Calculated properties

With HSE06 ΔSCF on r2SCAN+rVV10 geometries, we obtain for a surface Hf atom (bonded to 5 O and F, and to O of the adsorbate; 3.4 Å below the adsorbate-free surface's top heavy atom) beside intact adsorbed MoO2Cl2 on F/a-HfO2 at 6.7 F atoms nm⁻² (adsorbed at an areal density of 0.84/nm²) (remark: its lab check passed, but had no case like this; one small patch, and a learned potential made the glass; the surface is metastable, as it has a lower form; its calibration, in a metal, may not carry over; at best metastable, as a reacted form is lower; less sure for a transition metal in a compound) an EB(Hf 4f7/2) (adsorbate-free surface E_vac = 0, calibrated to one experimental line) of 22.40 eV.
With binary-encounter-Bethe (BEB) theory on G0W0 levels//ωB97X-D3(BJ), we obtain for gaseous OsBr3 (name: osmium tribromide) (remark: not checked against measurements) a Maxwellian-averaged ionization rate coefficient at an electron temperature of 2 eV of 7.2e-16 m³/s, a Maxwellian-averaged ionization rate coefficient at an electron temperature of 3 eV of 5.5e-15 m³/s, a Maxwellian-averaged ionization rate coefficient at an electron temperature of 5 eV of 3.3e-14 m³/s and a Maxwellian-averaged ionization rate coefficient at an electron temperature of 10 eV of 1.5e-13 m³/s.
With ωB97M-V/SMD//B3LYP-D4, we obtain for the aqueous oxidation of the Si-Si bond of SiH(SiH3)F-SiH3 (a cluster model of silicon) by H2O2 with HF (3 further explicit waters, etchant at 1 mol/L, its parts already together, multistep oxidation) (remark: this method missed its lab check) an electronic energy of the first transition structure (Si–O formation accompanied by H transfer) measured from the reactants at infinite separation of 0.8 kJ mol⁻¹, an electronic energy of the intermediate (IM, adduct) relative to the separated-reactant asymptote of -9.3 kJ mol⁻¹, an electronic energy of the second transition state relative to the separated reactants (2 Si-O bonds form, Si-Si breaks and O-O breaks) of 28.6 kJ/mol and a ΔE_elec of the product complex vs. separated reactants of -581.6 kJ mol⁻¹.
With HSE06, we obtain for N substituting for O near the a-SiO2/a-InGaZnO4 interface (6.5 Å deep in the a-InGaZnO4 layer measured from interface 1, bonded to 1 Ga, 1 In and 1 Zn) (remark: one site in one model) a net spin moment, q = +4 of 1 μB, a d_min of the N atom (bond to O, q = +4) of 1.317 angstrom, an IAO-based partial atomic charge on N at total charge +4 of 0.09 e and a maximum Hirshfeld spin moment on a single atom (N), charge state +4 of 0.50 μB.
Calculations on Se-for-anion substituted Pca21 Hf0.5Zr0.5O2, 6.25% of the anion sites (unstressed, one Hf16Zr16O60Se4 SQS, +P to −P along the lowest unconstrained path located, 32 f.u. switched) with r2SCAN+rVV10 yield a V/N_cation at the transition state of 35.25 Å³ and a calculated band gap Eg (at the transition state) of 2.25 eV.
Calculations on MgZnO2 (Pmc2₁) with 12.5% Zr substitution for Zn (2.6×10²¹ cm⁻³) (ordered alloy, periodically repeated neutral dopants, lattice constants fixed at the undoped r2SCAN values, no SOC) with r2SCAN (remark: not checked against measurements; the host is distorted throughout the cell) yield a calculated occupied–unoccupied gap of the doped cell on the sampled k-grid of 1.914 eV.
Calculations on an O atom (in C2H6InO3; bonded to C and O) of the adsorbed product of the step O-InMe2* + O3 → O-InMe(CH2-OOOH)* (earlier: InMe3 binds at O-H and loses Me as CH4) on hydroxylated (111) surface of bixbyite-type In2O3 with a bridging OH coverage of 3.4 nm⁻² (adsorbed at an areal density of 0.56/nm²) with HSE06 ΔSCF on r2SCAN+rVV10 geometries (remark: not checked against measurements; the product may have lower forms; less sure, as electrons probably drifted into a level that the hole pulls down) yield an O 1s core-level shift with respect to O bound to another O in gaseous O3 of -3.64 eV.
Calculations on Sb_2 on clean Si(100)-p(2×2) with buckled dimers (lowest-energy geometry found, no chemical reaction with the support) with rev-vdW-DF2 (remark: the same calculation in r2SCAN+rVV10 missed its lab check; the intact adatom is only metastable) yield an energy gain per atom on clustering of isolated adatoms (positive if clustering is favourable) of 0.76 eV and a binding energy of one atom to the rest of the adsorbed cluster, relative to an isolated adatom (positive if bound) of 1.51 eV.
With HSE06, we obtain for substitutional Sc on the La site in hexagonal La2O3 (space group P-3m1) (charge +1, spin 1/2, about Cs symmetry, nucleus: Sc with 4 O at 1.99 to 2.02 Å, part of the defect, 3.15 Å from the atom with the most spin) (remark: not checked against measurements) a CQ(⁴⁵Sc) of -31.9 MHz and a quadrupole asymmetry parameter of 0.30.
With HSE06-D3(BJ)//r2SCAN+rVV10, we obtain for the reaction Co* + 2 F* + Al(CH3)3(g) → Co vacancy + CoF(CH3)(g) + AlF(CH3)2(g) at a top Co atom (originally bonded to 5 F) on CoF2(110) (1.25 nm² cell) (remark: r2SCAN+rVV10 missed its lab check on which materials etch) an overall energy of reaction per atom etched of 3.58 eV.
Calculations on Mo–ligand bond breaking in Mo(N(CH3)2)4* to form Mo(N(CH3)2)3* and N(CH3)2* on the Si-terminated Mo5Si3(110) slab with rev-vdW-DF2 (remark: this method puts whole depositions too far uphill) yield a ΔEr (each adsorbed species calculated separately) of -1.63 eV.
Calculations on tetragonal (P42/nmc) ZrO2 with Ho on 12.5% of the cation sites and compensating vacancies on 3.12% of the O sites (stress-free, one quasi-random Zr28Ho4O62 cell) with HSE06 on r2SCAN+rVV10 geometries (remark: the same calculation in r2SCAN+rVV10 missed its lab check; a more distorted form of the stress-free polar phase is lower) yield a relative energy (polar Pca2_1 phase = 0) of -41.7 meV per formula unit.